Calculated properties

Calculations on a single Cu adatom on the Ru_0.75Co_0.25 top layer of Ru(0001) with transition-state theory on RPBE with PBEsol's prefactor (remark: not checked against measurements; the added element's arrangement is assumed) yield a single-path hopping rate in the most favourable direction at 25 °C of 3.2e+10 s⁻¹ and a single-path hopping rate in the most favourable direction at 100 °C of 7.5e+10 s⁻¹.
With transition-state theory on RPBE with r2SCAN+rVV10's prefactor, we obtain for a lone W adatom on 1.5% biaxially compressed Mo(110) (remark: not checked against measurements) a single-path hopping rate in the most favourable direction at 25 °C of 7.3 s⁻¹, a single-path hopping rate in the most favourable direction at 100 °C of 1400 s⁻¹, a single-path hopping rate in the most favourable direction at 250 °C of 550000 s⁻¹ and a single-path hopping rate in the most favourable direction at 400 °C of 1.5e+07 s⁻¹.